Calculated properties

DD-PBE0 on HSE06 geometries gives a pair made of an As atom occupying a N lattice site and a Be atom occupying a Ga lattice site in gallium(III) nitride (charge 0, spin 1/2, about Cs symmetry, nucleus: Ga with 4 N at 1.94 to 1.95 Å, 4.77 Å from the atom with the most spin, mean of 2 alike) (remark: the isotropic part lacks core polarization) a Fermi contact term for ⁶⁹Ga of 26.6 MHz and a dipolar hyperfine coupling T(⁶⁹Ga) (A∥ = A_iso + 2T) of 5.21 MHz.
HSE06 predicts that a pair made of a Be atom occupying a Ga lattice site and a Ti atom occupying a Ga lattice site in beta-gallia [C2/m] (charge +1, spin 1/2, on the Ga site with 4 O at a mean 1.84 Å and the Ga site with 6 O at a mean 2.00 Å, about Cs symmetry, nucleus: Ga with 6 O at 1.91 to 2.10 Å, 2.1 Å from the atom with the most spin, mean of 2 alike) (remark: the isotropic part lacks core polarization) has a Fermi contact term for ⁶⁹Ga of -47.3 MHz and a dipolar hyperfine coupling T(⁶⁹Ga) (A∥ = A_iso + 2T) of -0.82 MHz.